With DFT-r2SCAN, we obtain for DyCd3 (Cmcm) an electronic density of states at the Fermi level N(E$_{F}$) of 0.44 per eV per atom.
With r2SCAN shifted to the HSE06 gap, we obtain for tetragonal Nd$_{10}$S$_{19}$ (P4$_{2}$/n) a static index of refraction (electronic only) of 2.76, an optical permittivity ε$_{opt}$ of 7.62, a refractive index at 589 nm of 3.05, a long-wavelength refractive-index anisotropy of 0.193, a birefringence at a wavelength of 589 nm of 0.302 and an optical absorption edge at 1 μm⁻¹ (direct transitions only) of 2.34 eV.
With DFT-HSE06, we obtain for monoclinic Fe$_{2}$ScCl$_{8}$ (Cm) a calculated band gap of 1.6 eV.
Calculations on trigonal Pt$_{7}$Cu$_{2}$ (P-31m) with DFT-r2SCAN yield an avg. Bader vol. (Pt) of 15.8 Å3 and an avg. Bader vol. (Cu) of 10.3 Å3.
Calculations on orthorhombic Mg$_{3}$HfPt$_{4}$ (Pmma) with DFT-r2SCAN yield an absorption cross section per unit volume of a small sphere in water from 400 to 700 nm of 18 μm²/μm³ and an absorption cross section per unit volume of a small sphere in water from 700 to 1350 nm of 4.2 μm²/μm³.
With DFT-r2SCAN, we obtain for CoAl3 (C2/m) an interband imaginary permittivity ε″ at 3 eV of 23 and an interband imaginary permittivity ε″ at 5 eV of 12.
Calculations on orthorhombic BaMg$_{4}$Zn$_{2}$ (Cmmm) with DFT-r2SCAN yield a V$_{zz}$ at the Ba nucleus of 3.67 ×10²¹ V/m², an EFG asymmetry (Ba) of 0.17, a magnitude of C$_{Q}$(Ba) of 20.9 MHz, a max. NQR freq. (Ba) of 10.5 MHz, a V$_{zz}$ at the Zn nucleus of -1.07 ×10²¹ V/m² and an EFG asymmetry (Zn) of 0.52.
With DFT-r2SCAN, we obtain for AuBe (P213) a second-order elastic constant C$_{11}$ of 224 GPa, a second-order elastic constant C$_{12}$ of 128 GPa and a second-order elastic constant C$_{44}$ of 49.8 GPa.
Calculations on trigonal Rb$_{3}$NaPb$_{2}$F$_{9}$ (P-3m1) with DFT-r2SCAN yield an unscreened plasma energy of the conduction electrons of 1.25 eV, a minimum unscreened plasma energy over polarizations of 0.35 eV, a lowest plasmon energy of 0.84 eV, an interband absorption edge of 4.07 eV, a transparency window width above the plasmon energy of 3.23 eV and a percentage of solar radiation absorbed by an opaque slab of 88 %.
With DFT-r2SCAN, we obtain for tetragonal LaIr$_{2}$SnP (P4/nmm) an avg. Bader vol. (La) of 20.7 Å3, an avg. Bader vol. (Ir) of 21.8 Å3, an avg. Bader vol. (Sn) of 18.8 Å3 and an avg. Bader vol. (P) of 15.1 Å3.
With DFT-r2SCAN, we obtain for trigonal Ni$_{2}$PtSn$_{6}$ (P-31m) a Ni 3d PDOS at E$_{F}$ (states/eV/Ni atom) of 0.34, a Pt 5d PDOS at E$_{F}$ (states/eV/Pt atom) of 0.20, a Sn 5s PDOS at E$_{F}$ (states/eV/Sn atom) of 0.070 and a Sn 5p PDOS at E$_{F}$ (states/eV/Sn atom) of 0.46.
Calculations on tetragonal RbAg$_{2}$Br$_{4}$ (P4$_{2}$/mmc) with r2SCAN+rVV10 yield a spectral reflectance R(λ) at 450 nm of 5 %, a spectral reflectance R(λ) at 550 nm of 5 %, a spectral reflectance R(λ) at 633 nm of 29 % and a spectral reflectance R(λ) at 650 nm of 27 %.
With r2SCAN+U, we obtain for monoclinic CaMo$_{5}$O$_{8}$ (P2$_{1}$/c) a magnetic moment of 0.0 μB per atom.
Calculations on Mg2TaMoO6 (R3) with r2SCAN+U yield an absolute value of the spin moment μ$_{S}$ at the Mo site (SOC included) of 1.73 μ_B.
Calculations on monoclinic ordered Rb$_{0.5}$Na$_{1.5}$CuAs (Pm) with DFT-r2SCAN yield a hole eff. mass (b direction) of 0.36 m₀, an effective hole mass along a direction tilted 15° from the normal to the a–b plane of 2.1 m₀ and a hole mass 15° off the a-axis of 4.6 m₀.
With DFT-r2SCAN, we obtain for tetragonal La$_{2}$ZrPt$_{4}$Ge$_{3}$ (P-4m2) a La 5d PDOS at E$_{F}$ (states/eV/La atom) of 0.72, a La 4f PDOS at E$_{F}$ (states/eV/La atom) of 0.12, a Zr 4d PDOS at E$_{F}$ (states/eV/Zr atom) of 1.17, a Pt 5d PDOS at E$_{F}$ (states/eV/Pt atom) of 0.33, a Ge 4s PDOS at E$_{F}$ (states/eV/Ge atom) of 0.062 and a Ge 4p PDOS at E$_{F}$ (states/eV/Ge atom) of 0.40.
With DFT-r2SCAN, we obtain for trigonal ordered W$_{0.5}$Mo$_{0.5}$Be$_{2}$ (P-3m1) an unscreened plasma energy of the conduction electrons of 3.60 eV, a minimum unscreened plasma energy over polarizations of 3.18 eV, a lowest plasmon energy of 8.16 eV, a percentage of solar radiation absorbed by an opaque slab of 41 %, a daylight transmittance of a 10 nm film of 17 % and an energy width ΔE of the hyperbolic window of 0.00 eV.
Calculations on orthorhombic Sr$_{2}$AlGe$_{3}$ (Pnma) with DFT-r2SCAN yield a formation energy from the elements of -0.6 eV atom⁻¹.
Calculations on cubic CuFeF$_{6}$ (Fm-3m) with DFT-HSE06 yield a max. abs. magnetic moment per Fe atom (within atomic spheres) of 4.04 μ_B and a max. abs. magnetic moment per Cu atom (within atomic spheres) of 1.28 μ_B.
Calculations on orthorhombic ScMoAl (Imma) with DFT-r2SCAN yield an avg. Bader vol. (Sc) of 11.9 Å3, an avg. Bader vol. (Mo) of 25.9 Å3 and an avg. Bader vol. (Al) of 16.1 Å3.
With r2SCAN+rVV10, we obtain for monoclinic Cs$_{2}$PaI$_{8}$ (C2/m) a mean atoms-in-molecules (AIM) charge on Cs of 0.84 e, a mean atoms-in-molecules (AIM) charge on Pa of 2.15 e and a mean atoms-in-molecules (AIM) charge on I of -0.48 e.
Calculations on orthorhombic LaCoGa$_{2}$ (Cmcm) with DFT-r2SCAN yield an average volume per atom of 19 Å³/atom.
Calculations on tetragonal Sc$_{4}$GeS$_{3}$ (I4/mmm) with DFT-r2SCAN yield a V$_{zz}$ at the Ge nucleus of -1.59 ×10²¹ V/m², an EFG asymmetry (Ge) of 0.00, a magnitude of C$_{Q}$(Ge) of 7.55 MHz and a max. NQR freq. (Ge) of 1.26 MHz.
Calculations on K3SbO4 (P2/c) with r2SCAN shifted to the HSE06 gap yield a refractive index for 589 nm light polarised parallel to the a-axis of 1.75, a n (E ∥ b, λ = 589 nm) of 1.76 and a refractive index at 589 nm normal to the ab plane of 1.78.